DFT results

Formula	Space group	Case	Functional	Remark	Result
YNi6P4	P-6m2	-	PBEsol	-	bulk modulus 193 GPa
RbCs$_{3}$Br$_{4}$	#65	-	TASK	-	electron effective mass 0.42 m_e
CuGaC4N4	P-43m	+0.75% uniaxial strain along [111]	PBEsol	-	calculated smallest direct gap 3.315 eV
Ga$_{5}$InAs$_{3}$Sb$_{3}$	#156	+2.4% (0001) biaxial strain, out-of-plane dimension fixed	PET-MAD-S 1.6 (machine-learned potential)	-	lowest optical phonon at the zone centre (negative if imaginary) 32.05 cm⁻¹
AlIrRuTa	#47	lattice fixed to that of TaRuIrCo	r2SCAN	-	density of states within about 0.2 eV of the Fermi level 0.685 states/eV per atom; mean Fermi velocity 4.427 10⁵ m/s
AgCs$_{3}$F$_{6}$	#2	at a pressure of 4 GPa	r2SCAN	doubtful: the cells may be in different spin or electronic states, so their differences needn't come from the stated change	volume 19.7 Å³/atom
magnesium peroxide	#205	-2% (001) biaxial strain	r2SCAN+rVV10	-	energy relative to the unstrained cell 8.290 meV/atom; mean in-plane stress, positive in tension -6.898 GPa
L12 Pd$_{3}$Cr	#221	-	r2SCAN	not the ground state	magnetic moment 0.79 μB/atom
As$_{2}$S$_{2}$Se	#166	lattice fixed to that of Sb$_{2}$S$_{2}$Se	rVV10	-	calculated smallest direct gap 0.457 eV
hexagonal nickel nitride	-	-	PBEsol+DMFT	-	calculated band gap 0.00 eV
CdLiCsTeSe	#20	-	PET-OMat-S (machine-learned potential)	-	bulk modulus 17 GPa
NiRuTaW	#47	-	PET-OMat-S (machine-learned potential)	-	lowest optical phonon at the zone centre (negative if imaginary) 88.49 cm⁻¹